| Crystal | Symmetry | Case | Method | Result |
|---|---|---|---|---|
| thortveitite-type In2Ge2O7 | C2/m | +1.5% shear strain between [001] and [010] | r²SCAN-L | directionally averaged hole effective mass (harmonic mean) 1.312 m_0; strain energy 0.548 meV atom⁻¹; shear stress 0.925 GPa |
| orthorhombic ordered SnS0.25Se0.75 | Cmmm | - | PET-OMat-S (machine-learned potential) | volume 27.1 Å^3/atom |
| tetragonal Ba4ZnO5 | I4 | - | DFT-HSE06 | density ρ 6.010 g cm⁻³; mean distance to the closest neighbouring atom 2.350 Å; a 8.118 Å; lattice parameter c 5.825 Å; ⟨d⟩ from the Ba site to its 6 NNs 2.766 Å |
| Fe5Si | P-3m1 | - | PBEsol+SOC | magnetization M 1.57 μB/atom |
| orthorhombic NbVN2 | Fdd2 | - | PET-OMat-S (machine-learned potential) | volume 9.9 Å^3/atom |
| trigonal Hf5NbAl2C4 | P3m1 | - | DFT-PBEsol | volume 14.6 Å^3/atom |
| MoCr2InB4 | Pmmm | - | PET-OMat-S (machine-learned potential) | VRH shear modulus G 71.67 GPa; Hill Young's modulus E_H 190.4 GPa; Poisson's ratio (Hill) 0.329; polycrystalline longitudinal sound velocity 6.210 km/s; S-wave velocity of the polycrystalline material 3.138 km/s; Debye temperature from elastic constants 482.8 K |
| monoclinic ZnWSe4 | P2/c | - | DFT-PBEsol | a 5.641 Å; lattice parameter b 7.531 Å; lattice parameter c 6.174 Å; density ρ 7.155 g cm⁻³; mean distance to the closest neighbouring atom 2.434 Å; conventional unit-cell parameter β 90.65 ° |